* OH-terminated amorphous InGaZnO4 (6.9 OH nm⁻²), band of the In-O stretch of OH bonded to Al and In (mixed with the bend of OH bonded to Al and In; the higher in wavenumber of 2 such; one mode per cell) at the reacting site before the step O-H* + O-AlMe2* → (O)2AlMe* + CH4 (earlier: AlMe3 monomer binds at O-H and loses Me as CH4), computational cell 1.2 nm² in area: r2SCAN+rVV10 (remark: one small patch, and a learned potential made the glass; noisy force constants) Cartesian force constant between the bond's two atoms (along the bond) 5.8 eV/Å², share of the named motion in the band 30 %